Calculated properties

AlF adsorbed on Al-terminated D023-ZrAl₃(110); RPBE//rev-vdW-DF2 (remark: the same calculation in rev-vdW-DF2 missed its lab check on binding energies); harmonic Gibbs free energy of adsorption at 10 Pa and 200 °C -0.37 eV; harmonic Gibbs free energy of adsorption at 10 Pa and 300 °C -0.14 eV; harmonic Gibbs free energy of adsorption at 10 Pa and 400 °C 0.08 eV
SiHCl₃* dissociation to SiCl₃* and H* on the Co/Si-terminated CoSi(100) surface at a preadsorbed CH₂CHCH₂ coverage of 3.4 nm⁻², 1.17 nm² cell; rev-vdW-DF2 (remark: the layer rearranges into a higher form than its reference, and a lower one may exist); transition-state Si–H bond length for the bond being broken 2.57 Å; rigid-slab imaginary frequency at the first-order saddle point, given as a positive number 348 cm⁻¹; net atomic Bader charges summed over the adsorbate in the transition state -0.53 e; ΔE_ZPE‡ for the forward reaction -0.05 eV
Nb4N3 (I4/mmm), Cl migration by the interstitial mechanism, on the way Cl takes a site of N and pushes that atom out; RPBE on rescaled r2SCAN geometries (remark: not checked against measurements; the small cell strains the saddle, raising its energy; a lower path may have been missed); activation barrier for 3D migration neglecting zero-point vibrational energy 3.68 eV; 3D diffusion barrier with r2SCAN zero-point correction 3.68 eV
amorphous In-Ga-Zn oxide (In:Ga:Zn = 1:1:2), Zn atom (bonded to 4 O and 1 H; to 4 O without the defect; 1.87 Å from the defect) at an O vacancy with one H 2.1 Å away (charge -1; as H on metal; the missing O was bonded to 1 Ga and 3 Zn; the metals nearest to the vacant site are Ga at 1.5 Å, Zn at 1.7 Å, Zn at 1.8 Å, Zn at 2.0 Å and Zn at 3.3 Å); DFT-r2SCAN (remark: such values missed their lab check; a learned potential made the glass; it may ionize in a larger cell; metals trap two of the electrons, and in HSE06 such forms are almost never as stable as charge +1); ⁶⁷Zn quadrupole coupling constant (C_Q) -11.2 MHz; electric field gradient asymmetry parameter 0.63
H₂Se/monoclinic HfO₂(1̄11) adsorption system, bare surface, coverage 0.76 per nm², intact; rev-vdW-DF2//r2SCAN+rVV10 (remark: not checked against measurements; at best metastable, as a reacted form is lower in r2SCAN+rVV10); adsorption energy (negative if bound) -0.59 eV
aq. reaction producing GeH₄ + GeF₂(OH)₂ from HF + GeF(OH)₂(GeH₃), undissociated molecules at 1 mol/L in pure water, no explicit solvent; r2SCAN-D4/SMD//B3LYP-D4 (remark: checked against only a few measurements; the continuum hydrates HF too weakly); reaction free energy at 25 °C -18.3 kJ/mol
a-GaZnO (Ga:Zn = 1:5), metal with the most spin at an O vacancy holding one H (charge 0; with one electron trapped on metals); HSE06 on r2SCAN geometries (remark: not checked against measurements; a learned potential made the glass; the isotropic part lacks core polarization; such forms are almost never the stable ones; most sites may ionize in a larger cell); isotropic ⁶⁷Zn hyperfine coupling, mean over 12 sites where that is Zn 426 MHz; minimum isotropic ⁶⁷Zn HFC over 12 sites where that is Zn 350 MHz; isotropic ⁶⁷Zn hyperfine coupling, highest of 12 sites where that is Zn 668 MHz; scatter (1σ) of the isotropic ⁶⁷Zn hyperfine coupling over 12 sites where that is Zn 97 MHz; isotropic ⁶⁷Zn hyperfine coupling (mean over the 3 sites where it's bonded to 2 O) 560 MHz; isotropic ⁶⁷Zn hyperfine coupling (mean over the 9 sites where it's bonded to 3 O) 381 MHz
Ge (Fd3̄m, No. 227), Te replacing Ge at the 90° Lomer dislocation, Burgers vector 1/2⟨110⟩, line along ⟨110⟩, glide plane (001), core structure: 5/7 ring, one defect per 16.1 Å of line; dielectric-dependent r2SCAN hybrid on r2SCAN geometries (remark: the same calculation in r2SCAN missed its lab check in Si; an electronic state is unsure; the crystal between the cell's cores is strongly sheared); defect–dislocation binding energy (>0 attractive), Fermi level 12% up the band gap, core charge +1, bulk charge +2 0.75 eV
monoclinic Ga₂O₃, complex of a F atom occupying an O lattice site and a Mg atom occupying a Ga lattice site, charge 0, on the O site with 3 Ga at 1.84 to 1.94 Å and the Ga site with 6 O at 1.94 to 2.07 Å, atom: O with 2 Ga at 1.80 to 1.91 Å and 1 Mg at 2.00 Å, 2.0 Å from the defect; PBEsol ΔSCF on r2SCAN geometries (remark: such values missed their lab check); O 1s XPS chemical shift vs. the equivalent site in the defect-free crystal -0.54 eV; O 1s BE shift referenced to the mean over O sites in the pristine host -0.76 eV
amorphous Ga-Zn oxide (Ga:Zn = 1:1), O atom (bonded to 2 Ga and 1 Zn at 1.85 to 1.96 Å), defect-free, quenched sample 4; DFT-r2SCAN (remark: such values missed their lab check; a learned potential made the glass); ¹⁷O quadrupole coupling constant (C_Q) 5.80 MHz; electric field gradient asymmetry parameter 0.68
W(CO)6 adsorbed on bare GaN(10-10), coverage 1.01 per nm², intact; ωB97M-V//r2SCAN+rVV10 (remark: not checked against measurements; at best metastable, as a reacted form is lower in r2SCAN+rVV10); adsorption energy (negative if bound) -2.27 eV
TaN (P-6m2), P migration by the interstitial mechanism, at rest P takes a site of N and pushes that atom out, in the fastest direction, within the (001) plane; PBEsol + harmonic transition-state theory on rescaled r2SCAN geometries and vibrations (remark: not checked against measurements; the small cell strains the interstitial, raising its energy; the small cell strains the saddle, raising its energy; a lower path may have been missed; most of the impurity would be trapped at vacancies, so a measured diffusivity would be lower); base-10 logarithm of the diffusivity D (m²/s) at 100 °C -52.9; base-10 logarithm of the diffusivity D (m²/s) at 400 °C -32.2; base-10 logarithm of the diffusivity D (m²/s) at 800 °C -22.8; Arrhenius activation energy Ea of diffusion at 400 °C 3.42 eV; log₁₀ of the diffusivity prefactor in m²/s at 400 °C -6.6
alpha-cristobalite SiO₂ (101) surface carrying 4.9 × 10¹⁴ single silanols/cm², band of the scissor of CH2 bonded to two C (one mode per cell) at the reacting site before the step O-Ru(EtCp)* + N2H4 → O-Ru(NHNH2)* + EtCpH (earlier: Ru(EtCp)(dmpd) binds at O-H and loses dmpd as Hdmpd; dmpd = 2,4-dimethylpentadienyl), 1.6 nm² cell; r2SCAN+rVV10 (remark: such values missed their lab check in r2SCAN+rVV10); wave number (harmonic) 1462 cm⁻¹
Ru(0001)-(2×2) with 0.25 ML of O in hcp sites, N atom (in C8H20N2Si; bonded to H, C and Si, and to Ru of the surface) of reacted SiH2(NHtBu)2 (split into C8H20N2Si (on O and Ru) and 2 × H (on Ru)), coverage 0.57 per nm²; RPBE ΔSCF on r2SCAN+rVV10 geometries (remark: not checked against measurements; other products may be lower); core-level N 1s binding-energy shift (relative to N bonded to H, C and Si in gaseous SiH2(NHtBu)2, after adding the adsorbate-free surface's work function) -0.13 eV
ordered Hf₀.₅Zr₀.₅O₂ (Pc, No. 7), complex of an Al atom occupying a Hf lattice site and an Y atom occupying a Zr lattice site, polar orthorhombic phase, Hf and Zr in alternate (001) planes, charge -1, spin 1/2, about C1 symmetry, nucleus: O with 1 Al at 1.98 Å, 1 Hf at 2.05 Å and 1 Zr at 2.21 Å, 2.47 Å from the atom with the most spin; DFT-HSE06 (remark: this charge is never the stable one); p contribution to the site's PAW-sphere spin magnetisation 0.093 electrons
a shorted capacitor of polar (Pca21) Hf0.5Zr0.5O2 (001) between Mo(110) electrodes, 8 cation planes thick, ordered alloy, bcc Mo strained to fit the film, abrupt single-domain model, polarization counted from cubic fluorite, with 1/2 O removed and 1/2 N added for each outermost cation at its top interface, at the top electrode; LDA on r2SCAN+rVV10 geometries (remark: the same calculation in r2SCAN+rVV10 missed its lab check; includes any change in the interface's bonding); n-type Schottky barrier for P away from the electrode relative to P toward it 0.01 eV
fragmentation of surface-bound Ni(CH₃N(CH₃)CH₂C(CH₃)O) into adsorbed atomic nickel and adsorbed CH₃N(CH₃)CH₂C(CH₃)O on the aluminum-terminated Ni₂Al₃(101̄1) facet; harmonic transition-state theory on RPBE//rev-vdW-DF2 (remark: the saddle has no imaginary mode on a rigid slab; a lower minimum than the products' lies just after the saddle; an earlier saddle may be higher); log10 of the reverse rate coefficient in s⁻¹ per surface site at 300 °C, for unit coverages of the reacting species 1.9
zinc-blende CdTe (F4̄3m, No. 216), Mo atom occupying a Cd lattice site, net spin 2 μB at charge +2 and 3 μB at charge +1; r2SCAN + one-dimensional multiphonon theory with HSE06 coupling (remark: from an extrapolated curve; such values missed their lab check badly, and real capture can be far faster); hole capture cross-section σp at room temperature via direct multiphonon emission, defect charge q = +1 before capture 7.2e-16 cm²
a-In₂O₃, In atom (bonded to 5 O at 2.05 to 2.21 Å), defect-free, quenched sample 5; HSE06 on r2SCAN geometries (remark: such values missed their lab check, which had only other elements; a learned potential made the glass; the sign means little, as η is near 1); QCC C_Q for In-115 308 MHz
gaseous WCl4(OiPr)2⁻, doublet, anion of: tetrachlorodiisopropoxotungsten; ωB97X-D3(BJ); highest Cl Hirshfeld spin population 0.07; Hirshfeld spin population on each isopropoxo ligand -0.01
Ga vacancy with added 3 H near the interface of amorphous Al2O3 on β-Ga2O3(-201), 2.3 Å into the β-Ga2O3 from interface 1; DFT-HSE06 (remark: one site in one model; includes a wider rearrangement of the stack; not checked against measurements); total energy gain from adding 3 free H atoms, charge state 0 throughout 16.01 eV; binding energy (positive if bound) relative to 3 free H atoms (Fermi level at the VBM of β-Ga2O3) 12.99 eV
F absorbed interstitially just under the Si-terminated TaSi₂(101̄2) surface, the most weakly bound atom of an adsorbed layer of 4.9 F atoms/nm² (5 per cell), with the others left on the surface, most stable site 2.15 to 4.3 Å deep; BEEF-vdW on rescaled rev-vdW-DF2 geometries (remark: the same calculation in rev-vdW-DF2 missed its lab check on pure metals; a host atom moved far off its site); energy relative to adsorbed F 3.88 eV
formation of OH* and H* from H₂O* on the Rh(211) slab with Cp preadsorbed at a surface density of 1.7 nm⁻², 1.78 nm² cell; r2SCAN+rVV10//rev-vdW-DF2 (remark: the same calculation in rev-vdW-DF2 missed its lab check on clean surfaces' barriers; the search may have missed a lower arrangement of the layer; the slab's lower magnetic state isn't used); intrinsic activation energy of the surface step, from the adsorbed reactant 0.75 eV; Ea of the reverse step, with the products adsorbed apart as the reference 1.36 eV
Zn in place of one Cu atom 3.6 Å below the Cu(100) surface; BEEF-vdW on rescaled rev-vdW-DF2 geometries (remark: the same calculation in rev-vdW-DF2 missed its lab check on pure metals); substitutional formation energy E_form (Zn supplied by solid zinc, Cu removed to solid copper) -0.24 eV; seg. energy (ref. like site at depth 5.4 Å, negative favors this site) 0.00 eV